ordered In0.5Al0.5P [P-4m2, No. 115], Ru interstitial by DFT (r2SCAN) -> QTAIM charge of the Ru atom with the defect in the +2 charge state 0.01 e, QTAIM charge of the Ru atom with the defect in the +1 charge state -0.16 e, QTAIM charge of the Ru atom with the defect in the 0 charge state -0.32 e, QTAIM charge of the Ru atom with the defect in the -1 charge state -0.53 e, QTAIM charge of the Ru atom with the defect in the -2 charge state -0.67 e